First-principles data

## NbNiZn (Pmma)
r²SCAN results
reflectance (450 nm): 62 %
reflectance (550 nm): 59 %
reflectance (633 nm): 59 %
reflectance (650 nm): 59 %

## Pd8AuIn2 (C2/m)
r²SCAN results
reflectance (450 nm): 54 %
reflectance (550 nm): 59 %
reflectance (633 nm): 62 %
reflectance (650 nm): 63 %

## Ti4Co3Ir (R-3m)
r²SCAN results
reflectance (450 nm): 54 %
reflectance (550 nm): 50 %
reflectance (633 nm): 47 %
reflectance (650 nm): 48 %

## Y4MgRh2Cu (P4/mmm)
r²SCAN results
reflectance (450 nm): 40 %
reflectance (550 nm): 36 %
reflectance (633 nm): 38 %
reflectance (650 nm): 40 %

## Ta3Cr8In (P3m1)
r²SCAN results
reflectance (450 nm): 61 %
reflectance (550 nm): 61 %
reflectance (633 nm): 59 %
reflectance (650 nm): 59 %

## MgAu4Ga (Cmmm)
r²SCAN results
reflectance (450 nm): 68 %
reflectance (550 nm): 65 %
reflectance (633 nm): 73 %
reflectance (650 nm): 74 %

## Sr2CaLaS4 (P2/m)
r2SCAN+rVV10 results
reflectance (450 nm): 11 %
reflectance (550 nm): 7 %
reflectance (633 nm): 6 %
reflectance (650 nm): 6 %

## BaCuZn2 (R3m)
r²SCAN results
reflectance (450 nm): 36 %
reflectance (550 nm): 67 %
reflectance (633 nm): 68 %
reflectance (650 nm): 68 %

## SrAu2Sn2 (C2/m)
r²SCAN results
reflectance (450 nm): 54 %
reflectance (550 nm): 46 %
reflectance (633 nm): 51 %
reflectance (650 nm): 52 %

## La3Ir3Si (C2/m)
r²SCAN results
reflectance (450 nm): 53 %
reflectance (550 nm): 52 %
reflectance (633 nm): 53 %
reflectance (650 nm): 53 %

## FeRh4Zn2Sn (P4/mmm)
r²SCAN results
reflectance (450 nm): 58 %
reflectance (550 nm): 54 %
reflectance (633 nm): 54 %
reflectance (650 nm): 54 %

## K3SnAs3 (Cm)
r2SCAN+rVV10 results
reflectance (450 nm): 33 %
reflectance (550 nm): 30 %
reflectance (633 nm): 27 %
reflectance (650 nm): 26 %